Computed values

At the PBEsol level, Y5SiTe5 (C2/m) shows a computed VBM–CBM gap of 0.00 eV.